Calculated properties

formula  space group  system  theory  remark  result
hexagonal TaN  P-6m2, No. 187  S_{i} diffusion, at the energy minimum S displaces one N atom and sits on its lattice site  r²SCAN+rVV10 on rescaled r²SCAN geometries  not checked against measurements; the small cell strains the interstitial, raising its energy; the small cell strains the saddle, raising its energy; a lower path may have been missed  migration energy for three-dimensional diffusion excluding zero-point energy 6.21 eV; activation energy for three-dimensional migration including r2SCAN zero-point energy 6.20 eV
TaB2  P6/mmm  Cl migration by the interstitial mechanism  r²SCAN+rVV10 on rescaled r²SCAN geometries  not checked against measurements; the real crystal is probably full of vacancies, unlike this ideal one; the small cell strains the interstitial, raising its energy; the small cell strains the saddle, raising its energy  migration energy for three-dimensional diffusion excluding zero-point energy 1.07 eV; activation energy for three-dimensional migration including r2SCAN zero-point energy 1.05 eV
cubic W  Pm-3n, No. 223  Br_{i} diffusion  r²SCAN  not checked against measurements; the small cell strains the saddle, raising its energy  migration energy for three-dimensional diffusion excluding zero-point energy 0.76 eV; Em (3D diffusion, with ZPE) 0.74 eV